Computed values

At the r2SCAN level, Ti4B4H (space group Pmm2, orthorhombic) shows a net magnetization of 0.00 μB per atom. At the r2SCAN level, LaNi4B (space group P6/mmm) shows a net magnetization of 0.00 μB per atom. At the r²SCAN+rVV10 level, La3PbC (space group Pm-3m, cubic) shows a net magnetization of 0.00 μB per atom. At the r²SCAN+rVV10 level, SrAuN (space group C2/m) shows a net magnetization of 0.08 μB per atom. According to r²SCAN+rVV10, Li3NbSe4 (space group P-43m, cubic) has a net magnetization of 0.00 μB per atom. At the r²SCAN+rVV10 level, Be2Al2SnO7 (space group R32, rhombohedral) shows a net magnetization of 0.00 μB per atom. According to r2SCAN, Sr2Ca3Pd2Pb (space group I-42m, tetragonal) has a net magnetization of 0.00 μB per atom. According to r²SCAN+rVV10, CeAuSb (space group P6_3/mmc, hexagonal) has a net magnetization of 0.52 μB per atom.